Simulation summary

## single gallium solute atom on a substitutional site 4.4 Å below the (110) surface of molybdenum
rev-vdW-DF2 results
remark: this method missed its lab check on pure metals
substitutional impurity formation energy (μ_Ga set by gaseous GaH3 minus 3/2 H2, μ_Mo by bulk solid Mo): -1.57 eV

## one Zn atom replacing one Al atom 1.1 Å under the Al-terminated (110) face of Al3Ta
rev-vdW-DF2 results
remark: this method missed its lab check on pure metals
substitution energy of Zn for Al relative to bulk Zn and bulk Al: 0.45 eV
segregation energy relative to the equivalent site 4.0 Å below the surface (negative if this site is favored): 0.14 eV

## one F atom filling a single Si vacancy 5.4 Å beneath the Sc-terminated (010) facet of ScSi, axes c < a < b, F relaxes off the site
rev-vdW-DF2 results
remark: this method missed its lab check on pure metals
reaction energy for substituting F for Si, consuming HF(g) and yielding ½ H2(g) and Si(s): 0.31 eV

## one Hf atom replacing one Si atom 1.4 Å under the Si-terminated (111) face of NiSi2
r²SCAN+rVV10 on rescaled rev-vdW-DF2 geometries results
remark: the same calculation in rev-vdW-DF2 missed its lab check on pure metals
substitution energy of Hf for Si relative to bulk Hf and bulk Si: 0.83 eV
segregation energy relative to the equivalent site 4.6 Å below the surface (negative if this site is favored): 0.56 eV

## substitutional Sb at the Al site 2.1 Å below the Al/Ni-terminated NiAl(110) surface
r²SCAN+rVV10 on rescaled rev-vdW-DF2 geometries results
remark: the same calculation in rev-vdW-DF2 missed its lab check on pure metals
substitutional impurity formation energy (μ_Sb set by gaseous SbH3 minus 3/2 H2, μ_Al by bulk solid Al): 0.64 eV
segregation energy relative to the equivalent site 4.2 Å below the surface (negative if this site is favored): -0.18 eV

## Ta in place of one Ru atom 4.6 Å below the Ru(10-10) surface
BEEF-vdW on rescaled rev-vdW-DF2 geometries results
remark: the same calculation in rev-vdW-DF2 missed its lab check on pure metals
substitution energy of Ta for Ru relative to bulk Ta and bulk Ru: -0.79 eV

## one Al atom replacing one Si atom 2.7 Å under the Si-terminated (011) face of IrSi, crystal axes b, a, c in order of increasing length
RPBE on rescaled rev-vdW-DF2 geometries results
remark: the same calculation in rev-vdW-DF2 missed its lab check on pure metals
substitution energy of Al for Si relative to bulk Al and bulk Si: 0.03 eV
segregation energy relative to the equivalent site 4.5 Å below the surface (negative if this site is favored): -0.24 eV

## Mo on Zr's site in amorphous Cu50Zr50, mean over sites
r²SCAN results
remark: not checked against measurements; a learned potential made the glass; only 1 site gave a value
substitutional energy with respect to bulk molybdenum and bulk zirconium: 1.01 eV

## Pt in place of one Rh atom 0.5 Å below the Si-terminated MnP-type RhSi(011) surface, axes b < a < c
rev-vdW-DF2 results
remark: this method missed its lab check on pure metals
substitution energy of Pt for Rh relative to bulk Pt and bulk Rh: -0.08 eV
segregation energy relative to the equivalent site 3.3 Å below the surface (negative if this site is favored): -0.20 eV

## Sn substituting for one Si atom at a depth of 4.9 Å in Ni/Si-terminated NiSi(111), crystal axes b, a, c in order of increasing length
BEEF-vdW on rescaled rev-vdW-DF2 geometries results
remark: the same calculation in rev-vdW-DF2 missed its lab check on pure metals
substitution energy referenced to solid α-Sn and solid Si: 1.24 eV

## Sb substituting for one Si atom at a depth of 3.0 Å in Co/Si-terminated CoSi(100)
r²SCAN+rVV10 on rescaled rev-vdW-DF2 geometries results
remark: the same calculation in rev-vdW-DF2 missed its lab check on pure metals; the slab may have a lower magnetic state; the clean slab may be magnetic
substitutional impurity formation energy (μ_Sb set by gaseous SbH3 minus 3/2 H2, μ_Si by bulk solid Si): 1.36 eV

## Cu substituted at the Zr position in non-crystalline ZrB2, site-averaged
PBEsol on r²SCAN geometries results
remark: not checked against measurements; a learned potential made the glass
substitutional energy with respect to bulk copper and bulk zirconium: 2.61 eV

## B occupying a single Ru vacancy in CsCl-type RuSi, 4.2 Å below the mixed Ru–Si termination of the (110) surface, B does not stay on-site when relaxed
RPBE on rescaled rev-vdW-DF2 geometries results
remark: the same calculation in rev-vdW-DF2 missed its lab check on pure metals
substitutional impurity formation energy (μ_B set by gaseous BH3 minus 3/2 H2, μ_Ru by bulk solid Ru): 2.91 eV

## boron replacing one host atom in the outermost plane of the tantalum (110) surface, B does not stay on-site when relaxed
BEEF-vdW on rescaled rev-vdW-DF2 geometries results
remark: the same calculation in rev-vdW-DF2 missed its lab check on pure metals
substitutional impurity formation energy (μ_B set by gaseous BH3 minus 3/2 H2, μ_Ta by bulk solid Ta): -0.32 eV
segregation energy relative to the equivalent site 4.6 Å below the surface (negative if this site is favored): -1.26 eV

## single antimony solute atom on a substitutional site 2.4 Å below the (111) surface of aluminum
BEEF-vdW on rescaled rev-vdW-DF2 geometries results
remark: the same calculation in rev-vdW-DF2 missed its lab check on pure metals
substitutional impurity formation energy (μ_Sb set by gaseous SbH3 minus 3/2 H2, μ_Al by bulk solid Al): -0.24 eV
segregation energy relative to the equivalent site 4.7 Å below the surface (negative if this site is favored): -0.09 eV

## aluminum replacing one host atom in the outermost plane of the platinum (111) surface
rev-vdW-DF2 results
remark: this method missed its lab check on pure metals
substitution energy of Al for Pt relative to bulk Al and bulk Pt: -2.55 eV
segregation energy relative to the equivalent site 4.6 Å below the surface (negative if this site is favored): 0.30 eV

## Sb in place of one Al atom 4.1 Å below the Al/Co-terminated CoAl(110) surface
BEEF-vdW on rescaled rev-vdW-DF2 geometries results
remark: the same calculation in rev-vdW-DF2 missed its lab check on pure metals
substitutional impurity formation energy (μ_Sb set by gaseous SbH3 minus 3/2 H2, μ_Al by bulk solid Al): 0.81 eV

## one As atom replacing one Si atom 1.5 Å under the Si-terminated (111) face of CoSi2
rev-vdW-DF2 results
remark: this method missed its lab check on pure metals; the thin clean slab is slightly more stable with its upper planes slid
substitutional impurity formation energy (μ_As set by gaseous AsH3 minus 3/2 H2, μ_Si by bulk solid Si): -0.10 eV
segregation energy relative to the equivalent site 6.1 Å below the surface (negative if this site is favored): -0.05 eV

## substitutional I at the Mo site 4.6 Å below the Si-terminated (10-11) surface of hexagonal MoSi2
r²SCAN+rVV10 on rescaled rev-vdW-DF2 geometries results
remark: the same calculation in rev-vdW-DF2 missed its lab check on pure metals; metastable, as a structure with a displaced host atom lies lower
reaction energy for substituting I for Mo, consuming HI(g) and yielding ½ H2(g) and Mo(s): 8.03 eV

## Si-terminated tetragonal WSi2(112) with one W atom 1.2 Å below the surface replaced by Mo
rev-vdW-DF2 results
remark: this method missed its lab check on pure metals
substitution energy of Mo for W relative to bulk Mo and bulk W: -0.50 eV
segregation energy relative to the equivalent site 5.1 Å below the surface (negative if this site is favored): -0.02 eV

## Si in place of one Co atom 4.0 Å below the ferromagnetic Co(0001) surface
rev-vdW-DF2 results
remark: this method missed its lab check on pure metals
E_f(Si_Co) vs. solid Si and FM bulk Co: -0.94 eV

## one Ga atom filling a single Pt vacancy 1.0 Å beneath the Si-terminated (011) facet of PtSi, c > a > b cell setting, Ga does not stay on the site when relaxed
BEEF-vdW on rescaled rev-vdW-DF2 geometries results
remark: the same calculation in rev-vdW-DF2 missed its lab check on pure metals
substitutional impurity formation energy (μ_Ga set by gaseous GaH3 minus 3/2 H2, μ_Pt by bulk solid Pt): 0.00 eV
segregation energy relative to the equivalent site 4.0 Å below the surface (negative if this site is favored): -1.15 eV

## Cl in place of one Si atom 4.1 Å below the Si-terminated NbSi2(10-12) surface
RPBE on rescaled rev-vdW-DF2 geometries results
remark: the same calculation in rev-vdW-DF2 missed its lab check on pure metals
reaction energy for substituting Cl for Si, consuming HCl(g) and yielding ½ H2(g) and Si(s): 3.44 eV

## Br substituting for one Si atom at a depth of 0.6 Å in Si-terminated C54 TiSi2(111), lattice parameters a < b < c, Br moves off the lattice site on relaxation
rev-vdW-DF2 results
remark: this method missed its lab check on pure metals; the clean surface is partly reconstructed
reaction energy for substituting Br for Si, consuming HBr(g) and yielding ½ H2(g) and Si(s): -0.90 eV
segregation energy relative to the equivalent site 4.4 Å below the surface (negative if this site is favored): -2.93 eV